First-principles data

With r²SCAN, we obtain for a neutral Cr monovacancy in Cr2ZnO4 [I4_1/amd] (supercell of 28 atoms) an average outward displacement of the defect's nearest neighbors of 0.170 angstrom and a max. displacement of host atoms of 0.235 angstrom. With r²SCAN, we obtain for a neutral C monovacancy in VTiC2 [R-3m] (supercell of 28 atoms) an average outward displacement of the defect's nearest neighbors of 0.105 angstrom and a max. displacement of host atoms of 0.134 angstrom.